## HfNiGe (010) surface (space group Pnma, orthorhombic), 5.7 Å slab
HSE06 hybrid DFT results
mean density of states in a window of roughly ±0.2 eV centred on E_F: 0.337 states/eV per atom

## Cu2HgGeS2Se2 (space group Fmm2)
r2SCAN+D3(BJ)-ATM results
formation enthalpy: -0.4 eV/atom

## CuInTe2 (space group I-42d), Ni substituting for Cu, 1 in 10
SOGGA11 results
remark: doubtful: the moment doesn't fit the electron count, so bands are partly filled on this k-mesh
total spin moment per cell: 0.750 μ_B
highest spin magnetic moment among all atomic sites: 0.433 μ_B

## YMn2GeSi, (100)-cut slab, ~8 Å thick
DFT-LDA results
total magnetic moment per atom: 0.8 μB per atom

## BaAg2BiAs (100) surface (space group P4/nmm, tetragonal), 9.4 Å slab
MACE-MPA-0 (machine-learned potential) results
surface energy γ: 0.5 J/m2

## CoAl2S4 (space group I41/amd), Ge substituting for Al, 1 in 8
DFT-LDA results
remark: not the ground state; doubtful: it includes the strain energy of another functional's geometry
ΔE_sub: 1.9 eV

## In4Al2P5As (space group Pmm2, orthorhombic), Ti-for-Al substitution (Ti_{Al}) (site 1 of 2), 1 out of 4
vdW-DF-cx results
remark: doubtful
total spin moment per cell: 0.999 μ_B

## 4Hb-TaS2 (space group P63/mmc)
LDA+U results
mean density of states in a window of roughly ±0.4 eV centred on E_F: 0.507 states/eV per atom

## LuCuSi (space group P63/mmc, hexagonal), Ca-for-Lu substitution (Ca_{Lu}), 1 out of 8
r2SCAN+SOC results
mean density of states in a window of roughly ±0.4 eV centred on E_F: 0.285 states/eV per atom

## La4Co2Zn2Cd (space group P2/m, monoclinic)
r2SCAN meta-GGA results
calculated density: 7.031 g/cm³
mean nearest-neighbor separation: 2.746 angstrom
lattice constant a: 7.400 angstrom
length of lattice vector b: 3.862 angstrom
c lattice constant: 7.974 angstrom
cell angle beta (conventional cell): 108.2 degrees

## Sc2O (101) surface (space group I41/amd, tetragonal), 11.9 Å slab
SCAN+rVV10 results
electron work function: 3.2 eV

## TiIrRhIn (space group I-4m2, tetragonal), Mo-for-Ti substitution (Mo_{Ti}), 1 out of 8
r2SCAN+rVV10 results
ΔE_sub: 2.6 eV

## CsClF6 (11-20) surface (space group R-3, rhombohedral), 3.9 Å slab
HSE06 hybrid DFT results
computed band gap E_g: 4.3 eV

## natrochalcite-type NaH3Co2Mo2O10, Ga-for-Co substitution (Ga_{Co}), 1 out of 4
r2SCAN meta-GGA results
total spin moment per cell: 8 μ_B
highest spin magnetic moment among all atomic sites: 2.580 μ_B

## Ba2BiNbO6 (space group C2/m, monoclinic), Sb-for-Bi substitution (Sb_{Bi}), 1 out of 4
DFT (PBEsol) results
remark: doubtful: the cell isn't fully relaxed
ΔE_sub: 0.0 eV

## CsHO (space group Pnma), (100) surface, 8.8 Å film
WC results
E_vac − E_VBM: 3.4 eV

## FeNi2 (space group P-3m1, trigonal), neutral vacancy on the Fe sublattice (V_{Fe}), 27-site supercell, μ_Fe at the Fe-rich limit
PET-OMat-S (machine-learned potential) results
energy of formation: 1.5 eV

## K2NaScF6 (100) surface (space group I4/m, tetragonal), 11.9 Å slab
DFT-LDA results
E_vac − E_VBM: 7.0 eV

## TaNi5 (100) surface (space group C2/m, monoclinic), 11.4 Å slab
r2SCAN meta-GGA results
electron work function: 4.7 eV

## YRh2As2 (space group P4/nmm)
HSE06 hybrid DFT results
computed band gap E_g: 0.0 eV

## Cu5GaAl2 (100) surface (space group I4/mmm, tetragonal), 6.3 Å slab
DFT (PBEsol) results
computed band gap E_g: 0.0 eV

## YCuSi (space group P4/nmm, tetragonal), Pb-for-Si substitution (Pb_{Si}), 1 out of 8
HSE06 hybrid DFT results
mean density of states in a window of roughly ±0.4 eV centred on E_F: 0.247 states/eV per atom

## ordered In0.6Al0.4P0.2Sb0.8 (space group Cm, monoclinic), Ga-for-In substitution (Ga_{In}) (site 2 of 3), 1 out of 9
SCAN results
remark: doubtful: it includes the strain energy of another functional's geometry
ΔE_sub: 0.0 eV

## Ti2Co4Al3 (space group P-3m1, trigonal), Si-for-Al substitution (Si_{Al}) (14-fold site), 1 out of 12
MACE-MPA-0 (machine-learned potential) results
ΔE_sub: 0.0 eV

## ordered ZnSiAs1.5Sb0.5 (space group C2, monoclinic), Ge-for-Sb substitution (Ge_{Sb}), 1 out of 4
r2SCAN meta-GGA results
lattice constant a: 12.47 angstrom
length of lattice vector b: 5.684 angstrom
c lattice constant: 5.693 angstrom
average of the 4 shortest interatomic distances from the doping site: 2.416 angstrom
change in average atomic volume: -1.436 %

## Ir4Pt4Cu5Ni (space group P1, triclinic)
PET-OMat-S (machine-learned potential) results
S-wave velocity of the polycrystalline material: 2.225 km/s
θ_D from elastic constants: 309.8 K

## NaLuPo2 (space group R-3m)
HSE06 hybrid DFT results
lattice constant a: 4.462 angstrom
c lattice constant: 23.14 angstrom
calculated density: 7.692 g/cm³
mean nearest-neighbor separation: 3.175 angstrom
shortest nearest-neighbor distance: 3.131 angstrom

## Cr3GaHfSe8 (space group R3m, rhombohedral), neutral F interstitial defect (F_{i}), 26-atom supercell
PBEsol+DMFT results
largest screened d-shell local moment in the paramagnetic phase: 3.903 μ_B
maximum equal-time d-shell moment: 4.022 μ_B

## NaP, (001)-cut slab, ~10 Å thick
HSEsol results
computed smallest direct gap: 1.726 eV

## CsVSe2 (001) surface (space group C2/c, monoclinic), 5.3 Å slab
PBEsol+SOC results
highest spin magnetic moment among all atomic sites: 1.886 μ_B
highest atom-resolved orbital moment m_L in absolute value: 0.036 μ_B

## YHf4Co5 (101) surface (space group P4/mmm, tetragonal), 9.2 Å slab
MACE-MPA-0 (machine-learned potential) results
surface energy γ: 2.0 J/m2

## BeCN2 (110) surface (space group I-42d, tetragonal), 10.9 Å slab
r2SCAN meta-GGA results
surface energy γ: 0.3 J/m2